Relaxed structures from a DFT study of interstitial Mn at the perfect 60° dislocation in Si (Fd-3m)

They can include metastable forms and reference structures, such as a clean host or a free molecule. Learned potentials proposed many of the starting structures, and made any amorphous part.

The defect in the dipole's cell (MnSi576, charge +3, net moment 4.2 μB), relaxed in r2SCAN:
577
Lattice="18.2425 -18.9558 -1.0481 21.6862 18.9558 0.6063 0 0 15.3992" pbc="T T T"
Si 23.825 -0.41 -0.185
Si 25.957 0.465 -0.215
Si 17.626 -2.762 -0.065
Si 19.823 -16.202 0.009
Si 22.108 -15.404 0.022
Si 20.049 -6.724 0.048
Si 22.262 -5.93 0.046
Si 15.474 -3.598 0.002
Si 22.103 -3.565 -0.036
Si 24.315 -2.746 -0.018
Si 15.482 -15.432 0.067
Si 15.639 -13.081 0.134
Si 22.274 -13.035 0.071
Si 17.845 -12.251 0.087
Si 24.548 -12.273 0.111
Si 17.892 -9.891 0.105
Si 24.594 -9.879 0.107
Si 20.103 -9.088 0.08
Si 13.5 -6.832 0.143
Si 26.842 -6.657 0.12
Si 15.643 -5.95 0.082
Si 29.094 -3.321 0.138
Si 11.299 -3.173 0.14
Si 13.543 -9.151 0.172
Si 26.85 -9.082 0.167
Si 29.095 -5.774 0.187
Si 11.342 -9.88 0.341
Si 10.893 -0.926 0.328
Si 31.524 -2.65 0.362
Si 9.131 -6.138 0.479
Si 38.796 -0.427 0.514
Si 32.181 -0.335 0.473
Si 34.473 0.404 0.54
Si 6.915 -6.778 0.604
Si 9.146 -3.854 0.591
Si 34.946 2.735 0.73
Si 4.995 -2.744 0.757
Si 30.811 3.843 0.888
Si 33.031 6.77 0.876
Si 5.435 -0.409 0.969
Si 7.709 0.312 1.038
Si 1.145 0.41 0.973
Si 30.814 6.132 0.995
Si 29.042 0.908 1.056
Si 8.4 2.621 1.133
Si 28.6 9.873 1.136
Si 28.65 3.168 1.314
Si 10.842 3.289 1.341
Si 10.842 5.742 1.296
Si 26.435 6.823 1.321
Si 13.089 9.057 1.314
Si 26.401 9.143 1.305
Si 24.304 13.067 1.347
Si 17.675 5.912 1.432
Si 24.292 5.948 1.392
Si 13.095 6.632 1.359
Si 19.886 6.709 1.429
Si 19.837 9.073 1.4
Si 15.345 9.858 1.374
Si 22.047 9.878 1.373
Si 22.099 12.238 1.395
Si 15.395 12.253 1.373
Si 17.668 13.016 1.413
Si 24.463 15.418 1.421
Si 15.62 2.725 1.494
Si 22.301 2.749 1.54
Si 17.828 3.546 1.513
Si 24.447 3.596 1.461
Si 17.837 15.384 1.464
Si 20.121 16.185 1.476
Si 13.976 -0.455 1.671
Si 20.534 -0.419 1.725
Si 27.18 -0.328 1.733
Si 16.116 0.389 1.66
Si 22.711 0.408 1.721
Si 18.759 -15.4 1.945
Si 18.752 -3.571 1.876
Si 25.539 -3.508 1.941
Si 14.376 -2.804 1.92
Si 20.939 -2.765 1.865
Si 16.523 -16.239 1.969
Si 18.932 -13.04 2.002
Si 21.17 -12.24 1.996
Si 21.221 -9.871 2.005
Si 16.799 -9.098 2.034
Si 23.459 -9.085 2.022
Si 16.738 -6.744 2.009
Si 23.42 -6.704 1.983
Si 18.924 -5.931 1.964
Si 25.656 -5.893 2.022
Si 12.362 -3.905 2.046
Si 27.791 -2.638 2.007
Si 14.583 -12.26 2.067
Si 14.614 -9.923 2.094
Si 27.975 -9.925 2.111
Si 30.234 -6.628 2.135
Si 12.438 -6.187 2.119
Si 32.522 -5.889 2.246
Si 10.242 -9.157 2.303
Si 32.647 -3.503 2.285
Si 34.993 -2.767 2.349
Si 31.147 0.731 2.342
Si 10.232 -6.858 2.366
Si 35.503 -0.436 2.439
Si 8.128 -2.947 2.548
Si 37.772 0.38 2.454
Si 5.866 -5.961 2.551
Si 5.942 -3.636 2.653
Si 33.971 3.621 2.675
Si 10.847 -0.894 2.774
Si 31.76 2.956 2.768
Si 34.061 5.951 2.776
Si 2.19 -0.398 2.9
Si 4.477 0.405 2.937
Si 8.569 -0.665 2.959
Si 4.953 2.742 2.995
Si 29.733 6.843 2.969
Si 29.702 9.145 3.034
Si 7.3 3.465 3.06
Si 7.42 5.855 3.093
Si 27.563 6.088 3.231
Si 9.71 6.596 3.197
Si 11.964 9.895 3.221
Si 25.309 9.935 3.223
Si 12.148 2.625 3.321
Si 27.632 3.756 3.342
Si 14.286 5.876 3.305
Si 16.52 6.69 3.344
Si 23.184 6.733 3.315
Si 16.483 9.07 3.309
Si 23.135 9.086 3.293
Si 18.721 9.857 3.325
Si 18.777 12.225 3.336
Si 25.347 12.262 3.26
Si 21.016 13.027 3.33
Si 25.543 2.819 3.41
Si 14.395 3.493 3.383
Si 21.167 3.559 3.444
Si 21.002 5.918 3.361
Si 21.194 15.388 3.391
Si 23.437 16.219 3.372
Si 12.693 0.307 3.501
Si 18.986 2.746 3.46
Si 17.22 -0.425 3.628
Si 19.384 0.4 3.62
Si 23.888 -0.418 3.676
Si 26.055 0.492 3.668
Mn 28.7 1.044 3.655
Si 15.485 -3.601 3.847
Si 22.103 -3.559 3.813
Si 17.634 -2.767 3.791
Si 24.326 -2.756 3.838
Si 19.822 -16.199 3.861
Si 15.474 -15.43 3.902
Si 22.104 -15.396 3.871
Si 22.273 -13.03 3.92
Si 17.845 -12.252 3.935
Si 20.104 -9.087 3.928
Si 20.05 -6.721 3.894
Si 15.644 -5.955 3.938
Si 22.265 -5.927 3.895
Si 11.221 -2.994 3.853
Si 15.635 -13.076 3.973
Si 24.547 -12.269 3.958
Si 17.891 -9.891 3.953
Si 24.594 -9.876 3.955
Si 26.851 -9.082 4.016
Si 13.514 -6.869 4.048
Si 26.841 -6.656 3.97
Si 29.095 -5.778 4.032
Si 29.095 -3.326 3.987
Si 13.55 -9.179 4.052
Si 11.343 -9.895 4.198
Si 31.517 -2.654 4.196
Si 32.098 -0.325 4.248
Si 9.139 -6.093 4.317
Si 34.432 0.41 4.335
Si 6.925 -6.753 4.446
Si 9.137 -3.796 4.416
Si 38.805 -0.433 4.368
Si 5.018 -2.746 4.623
Si 34.933 2.734 4.567
Si 33.03 6.754 4.738
Si 1.132 0.416 4.818
Si 30.827 3.82 4.768
Si 5.536 -0.421 4.859
Si 30.812 6.116 4.865
Si 7.879 0.292 4.976
Si 8.433 2.627 4.994
Si 28.602 9.894 4.983
Si 26.423 6.857 5.128
Si 26.397 9.17 5.124
Si 10.857 3.297 5.2
Si 10.848 5.747 5.15
Si 24.291 5.95 5.233
Si 13.099 6.633 5.211
Si 13.091 9.058 5.166
Si 15.346 9.856 5.226
Si 22.048 9.877 5.226
Si 15.398 12.249 5.226
Si 22.1 12.238 5.248
Si 24.31 13.064 5.208
Si 15.608 2.724 5.342
Si 28.74 3.038 5.327
Si 24.431 3.595 5.327
Si 17.671 5.908 5.284
Si 19.884 6.706 5.283
Si 19.836 9.071 5.252
Si 17.67 13.011 5.264
Si 17.841 15.377 5.315
Si 24.477 15.418 5.284
Si 20.122 16.182 5.325
Si 22.288 2.752 5.38
Si 17.824 3.54 5.365
Si 13.843 -0.501 5.495
Si 16.011 0.377 5.496
Si 20.546 -0.42 5.553
Si 22.71 0.411 5.554
Si 18.756 -3.574 5.73
Si 20.941 -2.766 5.718
Si 27.255 -0.35 5.682
Si 16.509 -16.234 5.814
Si 18.752 -15.403 5.795
Si 21.168 -12.242 5.847
Si 23.417 -6.708 5.835
Si 18.932 -5.932 5.815
Si 12.289 -3.737 5.809
Si 25.54 -3.516 5.8
Si 14.378 -2.809 5.758
Si 18.928 -13.042 5.852
Si 14.601 -12.274 5.923
Si 21.219 -9.873 5.855
Si 16.805 -9.096 5.886
Si 23.458 -9.088 5.872
Si 16.747 -6.741 5.86
Si 12.389 -6.061 5.936
Si 25.655 -5.899 5.875
Si 27.8 -2.668 5.864
Si 14.632 -9.948 5.955
Si 27.977 -9.92 5.961
Si 30.235 -6.621 5.986
Si 10.243 -9.142 6.145
Si 32.522 -5.877 6.092
Si 32.65 -3.486 6.133
Si 10.222 -6.839 6.206
Si 34.994 -2.762 6.193
Si 31.395 0.664 6.243
Si 35.47 -0.427 6.263
Si 37.755 0.384 6.29
Si 5.883 -5.957 6.407
Si 8.189 -2.947 6.423
Si 29.111 0.886 6.422
Si 5.985 -3.627 6.517
Si 34.008 3.628 6.535
Si 31.816 2.952 6.641
Si 34.079 5.955 6.633
Si 2.169 -0.395 6.731
Si 4.438 0.417 6.747
Si 4.952 2.748 6.837
Si 29.714 6.857 6.818
Si 8.769 -0.722 6.917
Si 7.299 3.48 6.9
Si 7.42 5.866 6.938
Si 29.702 9.156 6.877
Si 27.511 6.171 7.047
Si 9.709 6.602 7.046
Si 27.541 3.884 7.148
Si 23.142 9.085 7.143
Si 11.966 9.9 7.071
Si 25.326 9.911 7.082
Si 25.365 12.248 7.114
Si 12.151 2.594 7.18
Si 25.535 2.788 7.248
Si 14.392 3.483 7.237
Si 14.283 5.868 7.158
Si 21.011 5.915 7.211
Si 16.516 6.685 7.196
Si 23.196 6.731 7.167
Si 16.481 9.065 7.16
Si 18.719 9.854 7.176
Si 18.774 12.222 7.187
Si 21.012 13.024 7.18
Si 21.187 15.384 7.24
Si 23.422 16.223 7.216
Si 18.991 2.745 7.31
Si 21.174 3.555 7.299
Si 17.219 -0.42 7.442
Si 12.754 0.281 7.424
Si 23.824 -0.414 7.51
Si 19.397 0.399 7.451
Si 25.959 0.451 7.504
Si 17.626 -2.762 7.635
Si 19.823 -16.202 7.71
Si 22.108 -15.403 7.722
Si 20.049 -6.725 7.747
Si 22.261 -5.931 7.747
Si 15.474 -3.597 7.702
Si 22.102 -3.566 7.664
Si 24.313 -2.749 7.687
Si 15.484 -15.432 7.765
Si 15.641 -13.08 7.835
Si 22.275 -13.035 7.771
Si 17.847 -12.251 7.787
Si 24.549 -12.273 7.811
Si 17.892 -9.891 7.805
Si 24.595 -9.878 7.807
Si 20.104 -9.088 7.78
Si 13.501 -6.831 7.842
Si 26.845 -6.655 7.822
Si 15.644 -5.949 7.782
Si 11.299 -3.173 7.84
Si 13.544 -9.148 7.872
Si 26.852 -9.081 7.867
Si 29.099 -5.771 7.886
Si 29.105 -3.317 7.85
Si 11.344 -9.877 8.042
Si 10.892 -0.926 8.029
Si 31.543 -2.639 8.055
Si 9.13 -6.138 8.179
Si 38.797 -0.428 8.217
Si 32.233 -0.33 8.169
Si 34.507 0.399 8.224
Si 6.915 -6.78 8.304
Si 9.145 -3.854 8.291
Si 34.951 2.733 8.431
Si 4.994 -2.745 8.457
Si 30.8 3.852 8.598
Si 33.032 6.774 8.579
Si 5.433 -0.409 8.67
Si 7.708 0.312 8.739
Si 1.146 0.41 8.674
Si 30.816 6.137 8.703
Si 8.399 2.62 8.833
Si 28.599 9.871 8.839
Si 29.05 0.909 8.895
Si 28.648 3.161 9.03
Si 10.842 3.289 9.041
Si 10.842 5.742 8.995
Si 26.438 6.816 9.025
Si 13.09 9.057 9.015
Si 26.401 9.136 9
Si 24.304 13.066 9.047
Si 17.676 5.912 9.132
Si 24.295 5.937 9.09
Si 13.095 6.632 9.059
Si 19.887 6.708 9.13
Si 19.837 9.072 9.1
Si 15.345 9.858 9.075
Si 22.048 9.877 9.074
Si 22.098 12.237 9.095
Si 15.395 12.253 9.074
Si 17.669 13.016 9.113
Si 24.462 15.418 9.122
Si 15.621 2.724 9.194
Si 22.301 2.743 9.238
Si 17.829 3.546 9.214
Si 24.448 3.585 9.174
Si 17.838 15.384 9.167
Si 20.122 16.185 9.177
Si 13.977 -0.455 9.371
Si 20.539 -0.418 9.421
Si 27.184 -0.315 9.446
Si 16.118 0.389 9.361
Si 22.717 0.403 9.427
Si 18.758 -15.4 9.645
Si 18.753 -3.57 9.576
Si 25.541 -3.509 9.643
Si 14.376 -2.804 9.62
Si 20.939 -2.765 9.566
Si 16.521 -16.238 9.67
Si 18.932 -13.04 9.702
Si 21.17 -12.24 9.696
Si 21.221 -9.872 9.705
Si 16.799 -9.098 9.734
Si 23.459 -9.085 9.721
Si 16.738 -6.744 9.708
Si 23.419 -6.706 9.684
Si 18.924 -5.93 9.664
Si 25.655 -5.893 9.722
Si 12.362 -3.905 9.745
Si 27.784 -2.626 9.702
Si 14.582 -12.26 9.766
Si 14.615 -9.923 9.794
Si 27.976 -9.925 9.811
Si 30.234 -6.626 9.837
Si 12.438 -6.187 9.819
Si 32.522 -5.885 9.946
Si 10.24 -9.159 10.003
Si 32.646 -3.499 9.988
Si 34.991 -2.765 10.05
Si 31.178 0.714 9.99
Si 10.232 -6.859 10.066
Si 35.503 -0.435 10.145
Si 8.128 -2.947 10.248
Si 37.77 0.38 10.158
Si 5.867 -5.962 10.251
Si 5.942 -3.636 10.353
Si 33.962 3.619 10.371
Si 10.847 -0.893 10.474
Si 31.759 2.941 10.462
Si 34.062 5.948 10.475
Si 2.186 -0.398 10.603
Si 4.474 0.406 10.638
Si 8.569 -0.665 10.659
Si 4.952 2.742 10.696
Si 29.72 6.835 10.674
Si 29.701 9.137 10.735
Si 7.299 3.465 10.76
Si 7.42 5.855 10.793
Si 27.553 6.06 10.932
Si 9.709 6.596 10.897
Si 11.964 9.897 10.921
Si 25.311 9.93 10.921
Si 12.149 2.625 11.021
Si 14.287 5.876 11.005
Si 16.521 6.69 11.045
Si 23.189 6.729 11.013
Si 16.483 9.071 11.01
Si 23.137 9.083 10.991
Si 18.722 9.857 11.025
Si 18.776 12.226 11.037
Si 25.348 12.258 10.958
Si 21.016 13.027 11.03
Si 25.554 2.794 11.109
Si 14.396 3.493 11.083
Si 21.172 3.557 11.145
Si 27.633 3.737 11.05
Si 21.006 5.915 11.06
Si 21.193 15.388 11.093
Si 23.436 16.219 11.074
Si 12.694 0.308 11.2
Si 18.99 2.745 11.16
Si 17.224 -0.424 11.327
Si 19.391 0.399 11.32
Si 23.918 -0.401 11.375
Si 26.08 0.486 11.368
Si 15.486 -3.601 11.547
Si 22.105 -3.561 11.512
Si 17.635 -2.767 11.491
Si 24.322 -2.747 11.535
Si 19.82 -16.199 11.561
Si 15.469 -15.431 11.601
Si 22.102 -15.397 11.571
Si 22.272 -13.03 11.62
Si 17.844 -12.253 11.634
Si 20.103 -9.088 11.628
Si 20.05 -6.722 11.594
Si 15.643 -5.955 11.637
Si 22.264 -5.928 11.594
Si 11.221 -2.993 11.553
Si 15.634 -13.077 11.672
Si 24.546 -12.269 11.658
Si 17.891 -9.891 11.653
Si 24.593 -9.877 11.655
Si 26.85 -9.081 11.715
Si 13.514 -6.87 11.747
Si 26.84 -6.657 11.669
Si 29.091 -5.772 11.731
Si 29.084 -3.322 11.683
Si 13.548 -9.18 11.751
Si 11.342 -9.9 11.896
Si 31.506 -2.648 11.894
Si 32.07 -0.317 11.922
Si 9.14 -6.093 12.016
Si 34.408 0.41 12.033
Si 6.926 -6.754 12.146
Si 9.138 -3.796 12.116
Si 38.795 -0.431 12.076
Si 5.019 -2.746 12.323
Si 34.928 2.734 12.262
Si 33.022 6.748 12.434
Si 1.126 0.416 12.522
Si 30.81 3.795 12.465
Si 5.536 -0.421 12.559
Si 30.808 6.092 12.56
Si 7.879 0.292 12.675
Si 8.433 2.627 12.693
Si 28.603 9.894 12.681
Si 10.848 5.747 12.85
Si 26.425 6.858 12.824
Si 26.398 9.17 12.825
Si 10.857 3.297 12.899
Si 24.295 5.948 12.934
Si 13.099 6.634 12.91
Si 13.091 9.059 12.865
Si 15.345 9.859 12.927
Si 22.049 9.876 12.924
Si 22.101 12.238 12.947
Si 15.395 12.253 12.927
Si 24.311 13.061 12.907
Si 15.611 2.724 13.042
Si 28.719 3.003 12.993
Si 24.441 3.594 13.016
Si 17.673 5.908 12.983
Si 19.886 6.705 12.982
Si 19.837 9.071 12.951
Si 17.668 13.014 12.965
Si 17.837 15.38 13.018
Si 24.478 15.417 12.984
Si 20.118 16.183 13.026
Si 22.298 2.751 13.081
Si 17.826 3.54 13.064
Si 13.845 -0.501 13.194
Si 16.014 0.377 13.195
Si 22.717 0.409 13.245
Si 20.552 -0.418 13.256
Si 18.758 -3.573 13.43
Si 20.943 -2.765 13.416
Si 27.236 -0.341 13.362
Si 16.504 -16.234 13.514
Si 18.748 -15.404 13.495
Si 21.166 -12.244 13.547
Si 23.415 -6.71 13.534
Si 18.932 -5.932 13.515
Si 12.29 -3.737 13.508
Si 25.537 -3.519 13.493
Si 14.379 -2.809 13.458
Si 18.926 -13.043 13.552
Si 14.6 -12.274 13.621
Si 21.217 -9.875 13.555
Si 16.804 -9.096 13.585
Si 23.456 -9.09 13.572
Si 16.747 -6.741 13.559
Si 12.39 -6.061 13.635
Si 25.651 -5.9 13.573
Si 27.785 -2.656 13.558
Si 14.632 -9.948 13.654
Si 27.976 -9.92 13.66
Si 30.231 -6.619 13.684
Si 10.244 -9.141 13.842
Si 32.518 -5.874 13.794
Si 32.64 -3.481 13.83
Si 10.223 -6.839 13.905
Si 34.985 -2.759 13.895
Si 31.378 0.66 13.935
Si 35.439 -0.42 13.967
Si 37.736 0.386 13.997
Si 29.092 0.883 13.995
Si 5.884 -5.956 14.105
Si 8.189 -2.947 14.122
Si 5.986 -3.627 14.216
Si 34.009 3.628 14.232
Si 31.822 2.942 14.326
Si 34.079 5.953 14.328
Si 2.17 -0.395 14.43
Si 4.438 0.417 14.446
Si 4.952 2.748 14.536
Si 29.714 6.856 14.509
Si 8.77 -0.722 14.616
Si 7.299 3.48 14.6
Si 7.419 5.866 14.637
Si 29.705 9.156 14.575
Si 27.511 6.18 14.75
Si 9.709 6.603 14.745
Si 27.567 3.896 14.81
Si 23.143 9.087 14.843
Si 11.964 9.902 14.77
Si 25.327 9.911 14.781
Si 25.366 12.249 14.815
Si 12.151 2.594 14.879
Si 25.552 2.809 14.944
Si 14.392 3.483 14.936
Si 14.283 5.868 14.857
Si 21.013 5.916 14.912
Si 16.517 6.686 14.894
Si 23.196 6.733 14.863
Si 16.481 9.066 14.859
Si 18.719 9.855 14.874
Si 18.774 12.222 14.886
Si 21.012 13.024 14.879
Si 21.187 15.384 14.939
Si 23.423 16.222 14.914
Si 18.993 2.746 15.01
Si 21.178 3.556 14.994
Si 17.22 -0.42 15.144
Si 12.755 0.282 15.123
Si 19.398 0.399 15.15
